LAK ΔSCF on r²SCAN geometries predicts that an O atom (of a hydroxyl; neighbours Ga at 2.06 Å (which has 5 O), Zn at 2.14 Å (5 O), In at 2.17 Å (6 O); H at 0.964 Å; 0.96 Å from the defect) at interstitial H (charge +1; as a hydroxyl; nearest metals Ga at 2.3 Å, In at 2.5 Å, Ga at 2.5 Å, Zn at 2.6 Å and Ga at 2.7 Å) in melt-quenched amorphous InGaZnO₄ (quench rate 270 K/ps) (remark: a learned potential made the glass; without the cell's charged background, about 0.2 eV higher per unit of positive charge) has an O 1s core-level shift (CLS) from the mean O binding energy in the pristine film of 2.12 eV.